carborundum (P63mc, no. 186), one Ge atom in place of Si at a (4,4) stacking fault (quadruple Shockley type) on the (0001) plane, 4H structure, stacking in Zhdanov notation toward the Si-polar face, net charge 0, ΔE = E(site) − E(bulk h site) by HSE06 on r2SCAN geometries (VASP) (remark: not checked against measurements) -> segregation energy E_seg (negative if favourable) in locally hexagonal stacking, 0.9 Å from the fault centre on the anion-face side 0.000 eV, site energy ΔE in a cubic stacking environment, 1.6 Å from the centre of the planar defect towards the cation-terminated face 0.030 eV
ruthenium metal (P63/mmc, no. 194), Au solute atom at the (0001) surface, (01-19) vicinal surface, no reconstruction, A/B step alternation, avg. terrace width 10.5 Å, B step (close-packed edge, triangular microfacet), 1 Au per 8.1 Å of step length, E = 0 for Au on a top-layer Ru site at mid-terrace by r2SCAN+rVV10 on rescaled PBEsol geometries (remark: not checked against measurements) -> site energy of the solute embedded in the step edge in place of one ruthenium atom -0.15 eV, relative energy of the solute on a first-layer Ru lattice site at the base of the step 1.11 eV, E_site (solute adatom attached to the step, μ_Ru = E_bulk per atom) 0.04 eV, terrace adatom site energy E_site (bulk reference for the extra host Ru atom) 0.59 eV
Al (Fm-3m), As on Al's site at the intrinsic stacking fault on (111), relative to its site in the bulk by PBEsol on rescaled r2SCAN geometries (VASP) (remark: not checked against measurements) -> E_seg (hexagonal stacking, 1.2 Å from the fault midplane) -0.090 eV, E_seg (cubic stacking, 3.5 Å from the fault midplane) -0.011 eV
aluminium phosphide (F-43m, no. 216), Sn_Al at the (111) intrinsic stacking fault, q = +1, with respect to the same defect in the bulk on the polar fault's low-energy side by HSE06 on r2SCAN geometries (VASP) (remark: not checked against measurements; uncertain by about 0.005 eV from the potential step across the fault) -> segregation energy in a hexagonally stacked layer 0.4 Å from the fault centre towards the cation face 0.039 eV, segregation energy E_seg (negative if favourable) in locally hexagonal stacking, 2.8 Å from the fault centre on the anion-face side 0.054 eV, site energy ΔE in a cubic stacking environment, 3.6 Å from the centre of the planar defect towards the cation-terminated face 0.019 eV
germanium (Fd-3m, no. 227), substitutional Hf solute on the Ge site at a coherent (111) twin boundary, charge state 0, relative to its bulk site by r2SCAN (VASP) (remark: not checked against measurements) -> E_seg (hexagonal stacking, 1.2 Å from the fault midplane) -0.136 eV, E_seg (cubic stacking, 2.1 Å from the fault midplane) -0.081 eV, E_seg (cubic stacking, 4.5 Å from the fault midplane) -0.011 eV, E_seg (cubic stacking, 5.3 Å from the fault midplane) 0.005 eV
elemental silicon (Fd-3m, no. 227), Ar interstitial at the (111) CTB, q = 0, with respect to the lowest-energy site in the bulk by r2SCAN (VASP) (remark: not checked against measurements) -> segregation energy at a site with 6 silicon neighbours, 0.0 Å from the fault centre -1.736 eV, segregation energy at a site with 4 silicon neighbours, 2.8 Å from the fault centre 0.020 eV, segregation energy at a site with 2 silicon neighbours, 9.4 Å from the fault centre 0.032 eV
gallium(III) arsenide (F-43m, no. 216), Sb_As at the (110) APB, after lateral translation from the ideal structure, q = 0, ΔE = E(defect at fault) − E(defect in bulk) by PBEsol on rescaled r2SCAN geometries (VASP) (remark: not checked against measurements; the reference site may not be converged) -> segregation energy at a site with 1 arsenic and 3 gallium neighbours, 1.1 Å from the fault centre -0.174 eV, segregation energy at a site with 4 gallium neighbours, 3.0 Å from the fault centre 0.040 eV
scandium trialuminide (Pm-3m, no. 221), substitutional Al solute on the Sc site at a coherent (111) twin boundary, mirror twin, relative to the corresponding bulk site by PBEsol on rescaled r2SCAN geometries (VASP) (remark: not checked against measurements) -> segregation energy at a site with 12 aluminum neighbours, 0.0 Å from the fault centre -0.118 eV, segregation energy at a site with 12 aluminum neighbours, 2.3 Å from the fault centre -0.169 eV
gallium(III) phosphide (F-43m, no. 216), substitutional Cd solute on the Ga site at a coherent (111) twin boundary, rotation twin, charge state -1, relative to the same bulk site on the lower-energy side of the polar boundary by HSE06 on r2SCAN geometries (VASP) (remark: not checked against measurements; uncertain by about 0.005 eV from the potential step across the fault) -> segregation energy E_seg (negative if favourable) in locally hexagonal stacking, 1.2 Å from the fault centre on the anion-face side -0.029 eV, site energy ΔE in a cubic stacking environment, 2.0 Å from the centre of the planar defect towards the cation-terminated face -0.008 eV
copper (Fm-3m, no. 225), Sn solute atom at the (100) surface, unreconstructed vicinal (9 -1 1) surface, steps along [011], terrace width 11.4 Å, one Sn per 7.6 Å of step length, relative to Sn substituting for a surface-layer Cu atom at the terrace center by RPBE on rescaled PBEsol geometries (remark: not checked against measurements) -> site energy of the solute embedded in the step edge in place of one copper atom -0.10 eV, relative energy of the solute on a first-layer Cu lattice site at the base of the step 0.31 eV, E_site (solute adatom attached to the step, μ_Cu = E_bulk per atom) 0.08 eV, terrace adatom site energy E_site (bulk reference for the extra host Cu atom) 0.38 eV
InP (F-43m), Sb on P's site at the coherent twin boundary on (111), a rotation twin, charge 0, relative to its site in the bulk by PBEsol on rescaled r2SCAN geometries (VASP) (remark: not checked against measurements) -> segregation energy in a hexagonally stacked layer 1.3 Å from the fault centre towards the cation face -0.003 eV, site energy E_site in cubic (ABC) stacking at a distance of 2.1 Å from the central plane of the fault in the anion-face direction -0.002 eV
indium(III) arsenide (F-43m, no. 216), Ge_As at the (111) intrinsic stacking fault, q = -1, with respect to the same defect in the bulk on the polar fault's low-energy side by PBEsol on rescaled r2SCAN geometries (VASP) (remark: not checked against measurements; uncertain by about 0.005 eV from the potential step across the fault) -> segregation energy E_seg (negative if favourable) in locally hexagonal stacking, 0.4 Å from the fault centre on the anion-face side 0.031 eV, segregation energy in a hexagonally stacked layer 3.1 Å from the fault centre towards the cation face 0.036 eV, site energy E_site in cubic (ABC) stacking at a distance of 4.0 Å from the central plane of the fault in the anion-face direction 0.010 eV
C (Fd-3m), In on C's site at the intrinsic stacking fault on (111), charge -1, relative to its site in the bulk by HSE06 on r2SCAN geometries (VASP) (remark: not checked against measurements) -> E_seg (hexagonal stacking, 0.3 Å from the fault midplane) -0.974 eV, E_seg (hexagonal stacking, 1.8 Å from the fault midplane) -0.340 eV
boron monophosphide (F-43m, no. 216), substitutional Bi solute on the P site at a coherent (111) twin boundary, rotation twin, charge state 0, relative to the same site in the bulk by r2SCAN (VASP) (remark: not checked against measurements) -> segregation energy in a hexagonally stacked layer 1.0 Å from the fault centre towards the cation face -0.174 eV, site energy E_site in cubic (ABC) stacking at a distance of 1.6 Å from the central plane of the fault in the anion-face direction -0.035 eV, site energy ΔE in a cubic stacking environment, 3.6 Å from the centre of the planar defect towards the cation-terminated face 0.013 eV, site energy E_site in cubic (ABC) stacking at a distance of 4.3 Å from the central plane of the fault in the anion-face direction 0.004 eV, site energy E_site in cubic (ABC) stacking at a distance of 6.9 Å from the central plane of the fault in the anion-face direction 0.002 eV
GaSb (F-43m), Ca on Ga's site at the antiphase boundary on (110), charge -1, relative to its site in the bulk by HSE06 on r2SCAN geometries (VASP) (remark: not checked against measurements; at some site the defect moved away as it relaxed) -> segregation energy at a site with 1 gallium and 3 antimony neighbours, 1.0 Å from the fault centre 0.635 eV, segregation energy at a site with 4 antimony neighbours, 3.3 Å from the fault centre -0.068 eV